Calculated properties

Crystal	Space group	Functional	Result	observed
GaP (gallium phosphide)	R-3m, no. 166	PBE+D4	electron effective mass m* 0.28 m₀	GaP (F-43m): electron mass = 0.34 m_e (300 K, optical)
rutile titanium dioxide	P4_2/mnm, no. 136	vdW-DF-cx	calculated band gap Eg 1.81 eV	band gap = 3.0 eV (rutile, bulk)